Task: estimate the hybrid DFT (HSE06) result for silver tungstate in Cm.
Answer: formation energy -1.2 eV/atom
In experiments on Ag2WO4 (phase not stated), the formation enthalpy is -221.2 kcal/mol (298 K).

Q: What does r2SCAN+rVV10 give for LiCO2Br in I4/m?
A: The formation energy is -1.5 eV/atom.

Q: What does DFT (r2SCAN) give for CaRuRh2B2 in Cmmm?
A: The formation energy is -0.6 eV/atom.

Q: What does r2SCAN+rVV10 give for TlNiCl3 in Pm-3m?
A: The formation energy is -1.1 eV/atom.